Calculated properties

isolated slab with 5 metal-atom layers built from bulk ferroelectric Pca21 ZrO2 in the (111) orientation, P ∥ c, 1 NH3(ads) per face, 46 Å² cell | r2SCAN on r2SCAN+rVV10 geometries (remark: not checked against measurements; sensitive to the arrangement of H) | vacuum level difference between the polar faces (positive minus negative): -1.43 eV
pseudomorphic Al0.25Ga0.75N on GaN(0001), N atom (bonded to 1 Al at 1.86 Å and 3 Ga at 1.96 to 1.99 Å; 2.4 Å from the defect's centre; 4.1 Å into the Al0.25Ga0.75N from the interface at the N face (000-1) of GaN) at interstitial H (charge -1; 5.4 Å into the Al0.25Ga0.75N from the interface at the N face (000-1) of GaN) in a stack | PBEsol ΔSCF on HSE06 geometries (remark: atoms' shifts narrowly missed their lab check; one small model of the interface; the alloy is an ordered stand-in; includes this model's interface dipole) | N 1s core-level shift relative to the mean binding energy inside defect-free GaN: -0.64 eV | initial-state (IS) core-level shift ΔE_IS of N 1s, with the mean binding energy inside the defect-free GaN taken as zero: -0.72 eV | core-hole screening term in the nitrogen 1s photoemission shift from the mean line inside the GaN before the defect is introduced: 0.08 eV
CH3CH2CH2CH2_ads → CH3CH2CH2CH_ads + H_ads on aluminum-terminated theta-phase CuAl2(001) | harmonic transition-state theory on r2SCAN+rVV10//rev-vdW-DF2 (remark: the same calculation in rev-vdW-DF2 missed its lab check on barriers) | decadic logarithm of the forward rate coefficient in s⁻¹ at 200 °C: -0.5 | decadic logarithm of the forward rate coefficient in s⁻¹ at 300 °C: 1.9 | decadic logarithm of the forward rate coefficient in s⁻¹ at 400 °C: 3.6 | log10 k_b (s⁻¹ per site, unit coverages) at 300 °C: 0.4
gas-phase EI fragmentation pathway WH2F2 + e⁻ → WHF2 + H⁺ + 2e⁻ | CCSD(T)//ωB97X-D3(BJ) (remark: not checked against measurements; a ground state's spin is unsure) | thermodynamic energy threshold E_thr at 0 K: 16.54 eV
LuPt2Si2 in I4/mmm | GGA-PBEsol (remark: not checked against measurements; the lattice has imaginary phonons at 295 K in one or more functionals) | A_FS (sum of spin-up and spin-down): 27.5 Å⁻² | average Fermi velocity: 5.76 ×10⁵ m/s | density of states at the Fermi level: 0.539 states/(eV atom)
gas-phase ligand-exchange reaction IrF6 + AlCl3 → IrClF5 + AlCl2F | PW6B95-D3(BJ)//ωB97X-D3(BJ) (remark: not checked against measurements; strong spin-orbit coupling is left out) | ΔH‡ for the quartet channel at T = 298 K referenced to the isolated reactants: 14.4 kJ mol⁻¹
WSe2 (4 layers, AbA BcB CaC BcB from bottom to top), registry given bottom first, anions in caps | rev-vdW-DF2 (remark: not checked against measurements) | separation of the closest atomic planes of layers 1 and 2 (numbered bottom to top): 3.182 angstrom | separation of the closest atomic planes of layers 2 and 3 (numbered bottom to top): 3.182 angstrom | separation of the closest atomic planes of layers 3 and 4 (numbered bottom to top): 3.182 angstrom
amorphous Al2O3 with 7.2 F atoms/nm², N atom (bonded to 2 C, and to Al of the surface) of intact adsorbed pyridine, adsorption density 0.90 nm⁻² | r2SCAN ΔSCF on r2SCAN+rVV10 geometries (remark: not checked against measurements; one small patch, and a learned potential made the glass; the surface is metastable, as it has a lower form) | core-level N 1s binding-energy shift (relative to N bonded to 2 C in gaseous pyridine): 2.16 eV | initial-state part of the N 1s shift (relative to N bonded to 2 C in gaseous pyridine): 3.11 eV | final-state (screening) part of the N 1s shift (relative to N bonded to 2 C in gaseous pyridine): -0.95 eV
baddeleyite-type HfO2, point defect Ir_i, spin magnetic moments of 1 and 0 μB in charge states +4 and +3, respectively | HISS (remark: an unsure charge correction; such values missed their lab check) | photoluminescence linewidth at 0 K for recombination of a conduction-band electron with the defect in charge state +4: 0.53 eV
low-density amorphous InGaZnO4 (4.75 g/cm³), Ga atom (bonded to 4 O; 3.38 Å from the defect) at an O vacancy holding one H (charge +1; as H on metal; the missing O was bonded to 1 In, 1 Ga and 1 Zn; nearest metals In at 2.0 Å, Zn at 2.0 Å, Ga at 3.4 Å, In at 3.6 Å and Zn at 4.1 Å) | r²SCAN (remark: such values missed their lab check; a learned potential made the glass) | ⁷¹Ga quadrupole coupling constant (C_Q): -26.0 MHz | η_Q: 0.83
Ni_6 cluster adsorbed on Rh(111), lowest-lying isomer found, unreacted with the support | RPBE (remark: the same calculation in r2SCAN+rVV10 missed its lab check) | energy gain per atom on clustering of isolated adatoms (positive if clustering is favorable): 0.48 eV | dissociation energy for loss of one atom as an isolated adatom: 0.74 eV | formation energy per atom relative to the bulk metal: 0.46 eV | per-atom atomization energy of the supported cluster, to free atoms and the bare surface: 3.68 eV | E_4 + E_2 − E_N (adsorbed clusters, N the total number of atoms): 1.18 eV | E_3 + E_3 − E_N (adsorbed clusters, N the total number of atoms): 1.07 eV
reaction cyclo[C(CH2CH3)CH2CH2CHCH]* → EtCpH* + H* on Ru(0001), EtCpH: 1-ethylcyclopentadiene | harmonic transition-state theory on rev-vdW-DF2 (remark: this method missed its lab check on barriers) | decadic logarithm of the forward rate coefficient in s⁻¹ at 200 °C: 9.9 | decadic logarithm of the forward rate coefficient in s⁻¹ at 300 °C: 10.5 | decadic logarithm of the forward rate coefficient in s⁻¹ at 400 °C: 11.0 | log10 k_b (s⁻¹ per site, unit coverages) at 300 °C: 5.9
bixbyite In2O3 in Ia-3, interstitial H, in its lowest form at each charge | HSE (remark: not checked against measurements) | formation energy relative to the unstrained crystal at -1.5% hydrostatic volume strain, charge +1, Fermi energy at the valence band edge: 59 meV | formation energy relative to the unstrained crystal at +1.5% hydrostatic volume strain, charge +1, Fermi energy at the valence band edge: -58 meV | change in defect formation energy at -2% biaxial strain in the (001) plane, most favorable orientation, charge state +1, Fermi level at the VBM: 52 meV | change in defect formation energy at +2% biaxial strain in the (001) plane, most favorable orientation, charge state +1, Fermi level at the VBM: -80 meV | strain-induced shift in formation energy for the lowest-energy defect orientation, uniaxial stress along [110], -1% strain, q = +1, E_F = E_VBM: 5 meV | strain-induced shift in formation energy for the lowest-energy defect orientation, uniaxial stress along [110], +1% strain, q = +1, E_F = E_VBM: -18 meV
thermal ALD of TiSi2 on Si-terminated C49-TiSi2(021) (axes a < c < b) from Ti(N(CH3)2)4, then SiCl4, then H2, doses: 10 Pa for 2 s then 100 Pa for 10 s then 100 Pa for 10 s, with 5 s purges | a mean-field microkinetic model on rev-vdW-DF2 (worse than guessing on published processes) (remark: this model missed its lab check; the model has no sink for the precursor's carbon, so any that stays limits growth; no growth of TiSi2, with solid TiN favoured; that may be false, as this functional puts deposition too far uphill) | net growth per cycle of silicon at a deposition temperature of 100 °C: 0.00 atoms/nm² | net growth per cycle of titanium at a deposition temperature of 100 °C: 0.00 atoms/nm² | net growth per cycle of silicon at a deposition temperature of 200 °C: 0.00 atoms/nm² | net growth per cycle of titanium at a deposition temperature of 200 °C: 0.00 atoms/nm² | net growth per cycle of silicon at a deposition temperature of 300 °C: 0.00 atoms/nm² | net growth per cycle of titanium at a deposition temperature of 300 °C: 0.00 atoms/nm²
pristine MgO(100), etch step *MgF + HF(g) → *MgF-F + H (on 1 O) (HF splitting its H-F bond; once the site has reacted with 1 HF), 1.41 nm² surface cell | rev-vdW-DF2//r2SCAN+rVV10 (remark: not checked against measurements; other bonds change too; the product isn't quite the equation's) | E_rxn (product minus isolated reactants): -0.87 eV
ZnO, layered hexagonal, buckling suppressed by constraint, Cd dopant on 16.7% of cation sites, zero stress, one Zn40Cd8O48 special quasirandom structure (SQS) | r2SCAN+rVV10 | volume per cation: 23.67 Å3 | c/a lattice parameter ratio: 1.301
zinc-blende AlAs in F-43m, S on As's site, charge +1, no free-carrier scattering, 1e20 defects/cm³ | HSE06 (partly with r2SCAN force constants) + T-matrix and Boltzmann transport (remark: the same calculation in r2SCAN missed its lab check on dopants that give free carriers; the defect's scattering is probably a little low) | phonon thermal conductivity at 200 K: 90.6 W/m·K | phonon thermal conductivity at 400 K: 47.1 W/m·K | phonon thermal conductivity at 600 K: 31.4 W/m·K
the reactant complex of the gas-phase reaction Ru(tmm)(CO)2 + Si(OH)(NH2)3 → RuH(OSi(NH2)3)(tmm)(CO)2, singlet; second reactant: a molecular model of a silanol on nitride; surface modeled: silicon nitride; tmm: trimethylenemethane | ωB97X-D3(BJ) | hydrogen–oxygen distance for the bond that the reaction cleaves: 0.97 angstrom | bond order (Mayer) of the H–O bond broken on going from reactants to products: 0.89 | Ru–H distance (bond formed in the reaction): 2.83 angstrom | Ru-H Mayer bond order (bond formed by the reaction): 0.02 | Ru–O distance (bond formed in the reaction): 3.47 angstrom | Ru-O Mayer bond order (bond formed by the reaction): 0.00
bare NiSi(010), in the setting Pnma, whose b is the shortest axis, surface Ni atom (bonded to 4 Si, and to Cl and W of the adsorbate; 0.4 Å above the adsorbate-free surface's top heavy atom) beside reacted WCl6 (split into Cl4W (on Ni and Si) and 2 × Cl (on Si)), coverage 0.89 per nm² | RPBE ΔSCF on r2SCAN+rVV10 geometries (remark: its lab check passed, but had no case like this; the thin slab distorts; the surface is metastable, as it has a lower form; its calibration, in a metal, may not carry over; other products may be lower) | E_B(Ni 2p3/2) (E_F = 0, calibrated to one experimental line): 852.98 eV
(10-10)-oriented 180° domain wall in AlN with the wurtzite structure, IDB* model of the zigzag inversion domain boundary, ε_11 = ε_22 = -3% (3 = polar axis) | r2SCAN+rVV10 (remark: not checked against measurements; small changes of the gap are unreliable) | calculated E_g (of a single domain, on the supercell's k-mesh): 5.3 eV | calculated E_g (with the walls, on the supercell's k-mesh): 5.3 eV | VBM position relative to the single-domain VBM: -0.02 eV | conduction band offset relative to a single domain: -0.03 eV
Mo(110) surface with a 1/2 ML (2×1) oxygen overlayer in threefold sites, C atom (bonded to 3 H and O; C-O 1.45 Å; one of 2 alike) of intact adsorbed Hf(OMe)4, adsorption density 0.89 nm⁻² | r2SCAN ΔSCF on r2SCAN+rVV10 geometries (remark: not checked against measurements) | core-level C 1s binding-energy shift (relative to C bonded to 3 H and O in gaseous Hf(OMe)4, after adding the adsorbate-free surface's work function): -1.06 eV | initial-state part of the C 1s shift (relative to C bonded to 3 H and O in gaseous Hf(OMe)4, after adding the adsorbate-free surface's work function): 1.27 eV | final-state (screening) part of the C 1s shift (relative to C bonded to 3 H and O in gaseous Hf(OMe)4, after adding the adsorbate-free surface's work function): -2.33 eV
[Zn(H2O)6]²⁺ + C2H3N4⁻ = [Zn(C2H3N4)(H2O)5]⁺ + H2O (aqueous), ligand, in any protonation state: 3-amino-1,2,4-triazole | ωB97M-V/SMD//B3LYP-D4 with 12 explicit outer waters (remark: this method missed its lab check; the method's mean absolute error on like measurements is 1.8 log units) | log K for binding at 25 °C: 6.3 | standard reaction free energy ΔG° at 25 °C: -36.0 kJ mol⁻¹
gas-phase EI fragmentation pathway MoF3Cl2 + e⁻ → MoF3Cl + Cl⁺ + 2e⁻ | r2SCAN-D4//ωB97X-D3(BJ) (remark: not checked against measurements) | thermodynamic energy threshold E_thr at 0 K: 15.81 eV
interstitial H in amorphous In-Ga-Zn oxide (In:Ga:Zn = 3:2:1), 174-atom sample no. 6 | HISS (remark: a learned potential made the glass; the activation energy is too high, to judge by measurements) | macroscopic migration barrier, highest saddle on the easiest long-range path minus deepest-site energy, q = +1: 1.56 eV
amorphous ternary oxide containing gallium and zinc in a mole ratio of 2 to 1, Ga atom (with a share of the trapped electrons; neighbours O at 1.88, 1.92 and 1.93 Å; nearest metal Ga at 2.57 Å; 1.58 Å from the defect) at an O vacancy (charge 0; the missing O was bonded to 3 Ga; nearest metals Ga at 1.6 Å, Ga at 1.7 Å, Ga at 2.4 Å, Ga at 2.8 Å and Zn at 3.1 Å) | r²SCAN (remark: not checked against measurements; a learned potential made the glass; includes a lasting rearrangement of the glass; with the core hole its sign may differ) | Ga 1s binding energy shift in the initial-state approximation, relative to the Ga mean in the pristine film: -0.64 eV | initial-state Ga 1s core-level binding energy shift relative to the same atom in the defect-free structure: -0.33 eV
gaseous In(vinyl)3, name: trivinylindium | PBE0-D3(BJ)//ωB97X-D3(BJ) (remark: not checked against measurements) | IP_vert: 8.96 eV | IP_ad: 8.08 eV | vertical electron affinity: 0.23 eV | EA_adiab: 0.57 eV | anion vertical electron detachment energy (VEDE): 1.27 eV
gaseous Sn(nPr)4 | PBE0-D3(BJ) | central-atom-to-ligand Sn-C distance: 2.169 angstrom | q_IAO of the central Sn: 1.04 e | Bader partial charge on the Sn centre: 1.53 e
Co(PF3)4* on Si-terminated CoSi2(111) | rev-vdW-DF2 (remark: the surface itself rearranges) | shortest Co–Si bond length between adsorbate and surface: 2.61 angstrom | largest Co-P bond length inside the adsorbate: 2.10 angstrom | largest F-P bond length inside the adsorbate: 1.59 angstrom
α-quartz SiO2, point defect Cu_i, charge +2, spin 1/2, about C1 symmetry, nucleus: Cu with 4 O at 1.89 to 2.26 Å, part of the defect and with the most spin | HSE (remark: transition-metal guests' couplings missed their lab check; the orbital term is left out, and may be large) | ⁶³Cu anisotropic HFCC T with A∥ = A_iso + 2T: 295 MHz
LaSi2 in I4_1/amd, complex of one La atom on an Si site and one Si vacancy | RPBE + transition-state theory with r2SCAN vibrations (remark: the same calculation in r2SCAN missed its lab check on diffusion in compounds) | log10(D_defect,c / cm² s⁻¹) at 300 °C: -21.8
Ir in Fm-3m, shear plane (001), shear direction [110], remaining stresses zero | r²SCAN (remark: past the first instability in r2SCAN) | effective elastic constant of the slowest sound wave at shear strain γ = 10.5%: 113.3 GPa | effective elastic constant of the slowest sound wave at shear strain γ = 17.5%: 7.1 GPa
(001) face of silicon (2×1 structure, rest of the surface covered with H), band of the symmetric Ge-H stretch of GeH3 bonded to Si (2 modes per cell) at the reacting site after the step Ge2H6(g) → GeH3* + GeH3* (at the two atoms of one dimer (bare Si and bare Si)), cell area 2.4 nm² | r2SCAN+rVV10 (remark: the product may have lower forms) | harmonic freq. (intensity-weighted avg.): 2120 1/cm | Morse estimate of the anharmonic vibrational wave number: 2042 1/cm | harmonic wavenumber with deuterium substituted for hydrogen: 1502 1/cm